First-principles data

When hexagonal tungsten carbide [P-6m2, #187] is calculated with GGA-PBE, the ρλ along the c-axis is 29.98 10⁻¹⁶ Ω m².

We ran GGA-PBE on Sc₂BSi₂ [I4/mmm, #139] and found that its ρλ along the c-axis is 10.97 10⁻¹⁶ Ω m².

We ran GGA-PBE on vanadium chromium nitride (VCr₂N₃) [R32, #155] and found that its ρλ along the c-axis is 6.026 10⁻¹⁶ Ω m².

When SrAl2Si2 [P-3m1] is calculated with GGA-PBE, the ρλ along the c-axis is 188.2 10⁻¹⁶ Ω m².

When Ru2PtNi [P3m1] is calculated with GGA-PBE, the ρλ along the c-axis is 7.235 10⁻¹⁶ Ω m².

We ran GGA-PBE on Pt2In3 [P-3m1] and found that its ρλ along the c-axis is 27.28 10⁻¹⁶ Ω m².

We ran GGA-PBEsol on BaFe2P2 [I4/mmm] and found that its ρλ along the c-axis is 27.47 10⁻¹⁶ Ω m².

We ran GGA-PBEsol on calcium ruthenium phosphide (CaRu₂P₂) [I4/mmm, #139] and found that its ρλ along the c-axis is 13.32 10⁻¹⁶ Ω m².